{"formula": "tetragonal LaY₂Sn", "sg": "#123", "xc": "r²SCAN", "remark": "doubtful", "Fermi-surface average of vF [10⁵ m/s]": 2.927}
{"formula": "orthorhombic HfMoGe", "sg": "#62", "case": "+4.5% (100) biaxial strain", "xc": "SevenNet-l3i5 (machine-learned potential)", "cell volume per atom [Å³/atom]": 18}
{"formula": "2H-silicon carbide", "sg": "#186", "case": "+6.75% [112̄0]/[11̄00] shear strain", "xc": "EDIP (force field)", "energy difference ΔE with respect to the unstrained lattice [meV per atom]": 22.08, "shearing stress [GPa]": 9.764}
{"formula": "tetragonal Mg₂HfZrAu₄", "sg": "#123", "xc": "HSE06", "N(E) within ~0.2 eV of EF [states/eV per atom]": 0.420}
{"formula": "orthorhombic Ag₂CdSnSe₂Te₂", "sg": "#42", "xc": "PBEsol", "wavenumber of the lowest-lying optical phonon at the Brillouin zone centre (negative if imaginary) [cm^-1]": 24.74, "average lattice thermal conductivity at 300 K [W/m-K]": 1.134, "κl,avg (300 K, no isotope scattering) [W/m-K]": 1.137}
{"formula": "monoclinic Ge₆S₅Te", "sg": "#12", "xc": "HSE06", "remark": "doubtful: it includes the strain energy of another functional's geometry", "formation energy [eV per atom]": -0.1}
{"formula": "rhombohedral Cu₄Ni₂Sn₃Sb₃", "sg": "#155", "case": "+3% (112̄0) biaxial strain", "xc": "HSE06", "remark": "doubtful", "energy difference ΔE with respect to the unstrained lattice [meV per atom]": 11.24}
{"formula": "SrAlF6", "sg": "Fm-3m", "case": "on the lattice of CaAlF6", "xc": "LDA", "wavenumber of the lowest-lying optical phonon at the Brillouin zone centre (negative if imaginary) [cm^-1]": -118.8}